formula & space group & method & formation energy [eV/atom] \\
\hline
Sc4RhCu2Ga & R-3m & PBEsol & -0.57 \\
MnCo$_{5}$ & Amm2 & SevenNet-l3i5 (machine-learned potential) & 0.03 \\